With G₀W₀@r²SCAN (with r²SCAN's spin-orbit coupling added), we obtain for NbSI2 (C2, monoclinic) a calculated minimum direct band gap (G0W0+SOC) of 1.40 eV and a calculated energy of the minimum direct gap above E_g in G₀W₀ with SO coupling of 0.01 eV. With G₀W₀@r²SCAN (with r²SCAN's spin-orbit coupling added), we obtain for Hf(TeO3)2 (R-3) a calculated minimum direct band gap (G0W0+SOC) of 5.95 eV and a calculated energy of the minimum direct gap above E_g in G₀W₀ with SO coupling of 0.46 eV. Calculations on Zn2SiS2 (R3m) with G₀W₀@r²SCAN (with r²SCAN's spin-orbit coupling added) yield a calculated minimum direct band gap (G0W0+SOC) of 2.30 eV and a calculated energy of the minimum direct gap above E_g in G₀W₀ with SO coupling of 0.00 eV. With G₀W₀@r²SCAN (with r²SCAN's spin-orbit coupling added), we obtain for MgGeTeO6 (P312, trigonal) a calculated minimum direct band gap (G0W0+SOC) of 3.00 eV and a calculated energy of the minimum direct gap above E_g in G₀W₀ with SO coupling of 0.00 eV. With G₀W₀@r²SCAN (with r²SCAN's spin-orbit coupling added), we obtain for cubic boron arsenide a calculated minimum direct band gap (G0W0+SOC) of 4.10 eV and a calculated energy of the minimum direct gap above E_g in G₀W₀ with SO coupling of 2.10 eV. With G₀W₀@r²SCAN (with r²SCAN's spin-orbit coupling added), we obtain for RbBa2HfO4F (I4/mcm, tetragonal) a calculated minimum direct band gap (G0W0+SOC) of 6.46 eV and a calculated energy of the minimum direct gap above E_g in G₀W₀ with SO coupling of 0.17 eV. Calculations on InAlO3 (R-3, rhombohedral) with G₀W₀@r²SCAN (with r²SCAN's spin-orbit coupling added) yield a calculated minimum direct band gap (G0W0+SOC) of 5.36 eV and a calculated energy of the minimum direct gap above E_g in G₀W₀ with SO coupling of 0.20 eV. Calculations on barium metavanadate (BaV2O6) (Ccce, orthorhombic) with G₀W₀@r²SCAN (with r²SCAN's spin-orbit coupling added) yield a calculated minimum direct band gap (G0W0+SOC) of 4.17 eV and a calculated energy of the minimum direct gap above E_g in G₀W₀ with SO coupling of 0.00 eV. Calculations on SrIn2P2 (P63/mmc) with G₀W₀@r²SCAN (with r²SCAN's spin-orbit coupling added) yield a calculated minimum direct band gap (G0W0+SOC) of 1.12 eV and a calculated energy of the minimum direct gap above E_g in G₀W₀ with SO coupling of 0.00 eV. Calculations on NaScS2 (R-3m, rhombohedral) with G₀W₀@r²SCAN yield a calculated minimum direct band gap (G0W0+SOC) of 4.35 eV and a calculated energy of the minimum direct gap above E_g in G₀W₀ with SO coupling of 0.95 eV. With G₀W₀@r²SCAN (with r²SCAN's spin-orbit coupling added), we obtain for CuAu-ordered Ga2SbAs a calculated minimum direct band gap (G0W0+SOC) of 0.51 eV and a calculated energy of the minimum direct gap above E_g in G₀W₀ with SO coupling of 0.00 eV. With G₀W₀@r²SCAN (with r²SCAN's spin-orbit coupling added), we obtain for Be2In2Al2SeS7 (P1, triclinic) a calculated minimum direct band gap (G0W0+SOC) of 3.85 eV and a calculated energy of the minimum direct gap above E_g in G₀W₀ with SO coupling of 0.00 eV. With G₀W₀@r²SCAN, we obtain for MgBe2S3 (Cc) a calculated minimum direct band gap (G0W0+SOC) of 6.15 eV and a calculated energy of the minimum direct gap above E_g in G₀W₀ with SO coupling of 0.27 eV. With G₀W₀@r²SCAN (with r²SCAN's spin-orbit coupling added), we obtain for MgZrN2 (I41/amd, tetragonal) a calculated minimum direct band gap (G0W0+SOC) of 1.64 eV and a calculated energy of the minimum direct gap above E_g in G₀W₀ with SO coupling of 0.00 eV. Calculations on lead tellurite (PbTeO3) (P21/c, monoclinic) with G₀W₀@r²SCAN (with r²SCAN's spin-orbit coupling added) yield a calculated minimum direct band gap (G0W0+SOC) of 4.56 eV and a calculated energy of the minimum direct gap above E_g in G₀W₀ with SO coupling of 0.02 eV. With G₀W₀@r²SCAN (with r²SCAN's spin-orbit coupling added), we obtain for In2GeSe (I-42d, tetragonal) a calculated minimum direct band gap (G0W0+SOC) of 0.22 eV and a calculated energy of the minimum direct gap above E_g in G₀W₀ with SO coupling of 0.00 eV. Calculations on MgAlSiAs3 (C2221, orthorhombic) with G₀W₀@r²SCAN (with r²SCAN's spin-orbit coupling added) yield a calculated minimum direct band gap (G0W0+SOC) of 2.35 eV and a calculated energy of the minimum direct gap above E_g in G₀W₀ with SO coupling of 0.19 eV. Calculations on ScInO3 (R-3, rhombohedral) with G₀W₀@r²SCAN (with r²SCAN's spin-orbit coupling added) yield a calculated minimum direct band gap (G0W0+SOC) of 5.52 eV and a calculated energy of the minimum direct gap above E_g in G₀W₀ with SO coupling of 0.20 eV. Calculations on Tl2BaSnTe4 (I-42m, tetragonal) with G₀W₀@r²SCAN (with r²SCAN's spin-orbit coupling added) yield a calculated minimum direct band gap (G0W0+SOC) of 1.25 eV and a calculated energy of the minimum direct gap above E_g in G₀W₀ with SO coupling of 0.21 eV. With G₀W₀@r²SCAN (with r²SCAN's spin-orbit coupling added), we obtain for Sr2Ga2O5 (Pbca) a calculated minimum direct band gap (G0W0+SOC) of 5.70 eV and a calculated energy of the minimum direct gap above E_g in G₀W₀ with SO coupling of 0.00 eV. With G₀W₀@r²SCAN (with r²SCAN's spin-orbit coupling added), we obtain for Ga2GeTe (Pmc21) a calculated minimum direct band gap (G0W0+SOC) of 1.03 eV and a calculated energy of the minimum direct gap above E_g in G₀W₀ with SO coupling of 0.16 eV. With G₀W₀@r²SCAN, we obtain for BSO4F (R3, rhombohedral) a calculated minimum direct band gap (G0W0+SOC) of 11.40 eV and a calculated energy of the minimum direct gap above E_g in G₀W₀ with SO coupling of 0.09 eV. Calculations on CuAu-ordered Ga2AsP with G₀W₀@r²SCAN (with r²SCAN's spin-orbit coupling added) yield a calculated minimum direct band gap (G0W0+SOC) of 2.01 eV and a calculated energy of the minimum direct gap above E_g in G₀W₀ with SO coupling of 0.04 eV. With G₀W₀@r²SCAN (with r²SCAN's spin-orbit coupling added), we obtain for K2SnSi3O9·H2O (P212121, orthorhombic) a calculated minimum direct band gap (G0W0+SOC) of 7.61 eV and a calculated energy of the minimum direct gap above E_g in G₀W₀ with SO coupling of 0.00 eV.